Simulation summary

a-In–Ga–Zn–O with cation ratio In:Ga:Zn = 2:1:2, O atom (bonded to 2 In and 1 Zn at 2.01 to 2.10 Å), pristine, quenched model 6 by r2SCAN meta-GGA (remark: such values missed their lab check; a learned potential made the glass; the sign means little, as η is near 1) => quadrupole coupling C_Q of ¹⁷O -4.37 MHz, field-gradient asymmetry η 0.90
GaN, P_{N}–As_{N}, lowest-energy configuration for each charge state by HSE06 hybrid DFT (remark: not checked against measurements) => transition level above valence band (+1/0) 1.13 eV, pressure coefficient of the transition level's height above the valence band (+1/0) 6 meV/GPa, pressure coefficient of the transition level's depth below the conduction band (+1/0) 32 meV/GPa
cubic Y2O3, Ge_{Y}–Ca_{Y}, charge +1, spin 1/2, on the Y site with 6 O at a mean 2.28 Å and the Y site with 6 O at a mean 2.28 Å, about C1 symmetry, nucleus: Ca with 6 O at 2.32 to 2.60 Å, part of the defect, 2.38 Å from the atom with the most spin by DD-PBE0 on HSE06 geometries => quadrupole coupling eQVzz/h of ⁴³Ca -4.33 MHz, net spin on the atom (in its Voronoi cell) -0.004 electrons
alpha-Al2O3, Ta_{i} defect, charge 0, spin 1/2, about C1 symmetry, nucleus: Al with 5 O at 1.84 to 2.09 Å, 2.58 Å from the atom with the most spin by PBEsol on HSE06 geometries => quadrupole coupling eQVzz/h of ²⁷Al -14.1 MHz, net spin on the atom (in its Voronoi cell) 0.011 electrons
Ga on As's site near the interface of Al2O3 on As-terminated GaAs(001), 1.5 Å into the GaAs from interface 2, the lower As-terminated (001) face of GaAs against Al2O3, at a site bonded to 1 Al + 1 As + 2 Ga, Fermi level at the VBM of GaAs, against α-Ga and grey As by HISS (remark: one site in one model; includes a wider rearrangement of the stack; a hybrid's energy for a metal is a doubtful reference; not checked against measurements) => formation energy (charge 0) 1.18 eV
Si-Si bond oxidation in an aqueous medium with HO2⁻ as the oxidant (silicon represented by a SiH2(SiH3)-SiH3 cluster), 6 additional explicit water molecules, 1 M etchant, stepwise oxidation by PBE0-D3(BJ)/SMD//B3LYP-D4 (remark: this method missed its lab check) => Gibbs energy barrier at 25 °C (largest rise from the reactants or any minimum reached first) 53.6 kJ/mol, log10 of the Eyring rate per bond in s⁻¹ (25 °C, 1 mol/L of etchant) 3.4
AlN (10-10) facet with one Al–NH2 bond per top Al and one N–H bond per top N, reaction N-AlMeCl* + NH2 → N-AlMe(NH2)* + Cl (ligand's substitution by a radical; following N-H* + AlMe2Cl → N-AlMeCl* + CH4; the grafted Al is bonded to one N and one NH2 of the surface), 0.93 nm² supercell by HSE06-D3(BJ)//r2SCAN+rVV10 => calculated gap of the thin slab with its surface states (before the step) 4.94 eV, highest occupied level of the slab (before the step, relative to vacuum) -6.44 eV, lowest unoccupied level of the slab (before the step, relative to vacuum) -1.50 eV, calculated gap of the thin slab with its surface states (at the transition state) 2.58 eV, calculated gap of the thin slab with its surface states (after the step, with any gaseous product gone) 4.91 eV, highest occupied level of the slab (after the step, with any gaseous product gone, relative to vacuum) -6.00 eV
V2N in P-31m, interstitial Sn by r2SCAN meta-GGA (remark: not checked against measurements) => solution energy (against bulk Sn) 7.31 eV